DFT results

When 1H-MoS₂ monolayer, free-standing, with one top-side S point vacancy and one K atom (relaxed adsorption geometry, approach from above, periodic sheet of 80 atoms) is calculated with HSE06+rVV10 on r2SCAN+rVV10 geometries, the absolute HOMO level on the vacuum scale, atom side is -5.06 eV and the lowest unoccupied eigenvalue aligned to the electrostatic vacuum potential on the atom's side is -3.85 eV. We ran RPBE at r2SCAN's lattice on a defect pair of the H interstitial and a Nb-for-Zr substitution in baddeleyite (ZrO₂) (C1 geometry, q = 0) and found that its bond length r(H–Nb) in the defect centre is 1.734 angstrom.